Computed values

At the SCAN level, YAlO3 [Pnma] (remark: doubtful: it includes the strain energy of another functional's geometry) shows a ΔE_f of -3.8 eV atom⁻¹. In the lab, it shows a formation enthalpy of -1813.4 kJ/mol, or -3.7589 eV/atom (perovskite, 298 K).
At the optPBE-vdW level, Al2MgPdPt2Zr3 [Amm2] (remark: doubtful: it includes the strain energy of another functional's geometry) shows a ΔE_f of -0.9 eV atom⁻¹.
According to PET-OMAD-S+D3(BJ) (machine-learned potential), a sheet of Ga2SeTe [C2/m] (1-layer slab) has a ΔE_f of -0.3 eV atom⁻¹.
According to r2SCAN, OS7Sn4 [R3] has a ΔE_f of -0.3 eV atom⁻¹.
At the r²SCAN+D3(BJ) level, S3Se2TeTi3 [P1] shows a ΔE_f of -1.4 eV atom⁻¹.
At the PBEsol level, BaBiY [I4/mmm] shows a ΔE_f of -0.7 eV atom⁻¹.
At the r2SCAN level, ZrHgS2 [C2/c] shows a ΔE_f of -1.3 eV atom⁻¹.
According to HSE06, Ca2InLaSSe3 [Pm] has a ΔE_f of -1.8 eV atom⁻¹.
At the PET-OMat-S+D3(BJ) (machine-learned potential) level, AgAuCs2P2Rb2 [C2] shows a ΔE_f of -0.4 eV atom⁻¹.
At the rev-vdW-DF2 level, Al2CTi6 [Fm-3m] (remark: doubtful: it includes the strain energy of another functional's geometry) shows a ΔE_f of -0.4 eV atom⁻¹.
According to r2SCAN, Ag3Hg2In3Se6Te2 [P1] has a ΔE_f of -0.4 eV atom⁻¹.
According to PBEsol, AlAsGa4P4 [I-4m2] has a ΔE_f of -0.4 eV atom⁻¹.
According to MACE-MPA-0 (machine-learned potential), BMg2N3Zn [P6_3/mmc] has a ΔE_f of -0.8 eV atom⁻¹.
According to HSE06+D3(BJ), Pt2SSe5Ta [Cm] (remark: doubtful: it includes the strain energy of another functional's geometry) has a ΔE_f of -0.5 eV atom⁻¹.
According to MACE-MPA-0 (machine-learned potential), AlSe2Y4 [Cmcm] has a ΔE_f of -1.1 eV atom⁻¹.
At the WC level, In3AlP2Sb2 [Amm2] (remark: doubtful: it includes the strain energy of another functional's geometry) shows a ΔE_f of -0.1 eV atom⁻¹.